DFT results

Task: estimate the r2SCAN result for Cr2Mn4GeSiC2 (Amm2).
Answer: volume 11.7 Å³/atom

Task: estimate the r²SCAN+U+rVV10 result for MnRhO₅Se (Pna2₁, No. 33).
Answer: volume 11.2 Å³/atom